DFT results

Crystal & System & Method & Remark & Result \\
\hline
substitutional Ta on the Ni site in amorphous Ni$_{60}$Nb$_{40}$ & mean of the per-site values & DFT (r2SCAN) & a learned potential made the glass & Q$_{B}$(Ta) 0.50 e; volume assigned to tantalum by Bader partitioning of the charge density 15.9 Å^3; Ta magnetic moment 0 μ_B; shortest interatomic distance from Ta 2.46 Å \\
clean, distorted cubic TaN(100) surface & surface Ta atom (bonded to H and 5 N; 0.6 Å below the adsorbate-free surface's top heavy atom; one of 3 alike) beside intact adsorbed trisilylamine, coverage 0.65 × 10¹⁴ cm⁻² & r2SCAN on r2SCAN+rVV10 geometries & the thin slab distorts; the surface is metastable, as it has a lower form; at best metastable, as a reacted form is lower; a bond of the surface opens & net Bader charge of the tantalum atom in the ground state 1.72 e; QTAIM charge of Ta in the presence of the core hole, including the hole's charge 1.22 e; max–min spread in initial-state Ta 4f7/2 chemical shifts among like atoms 0.17 eV \\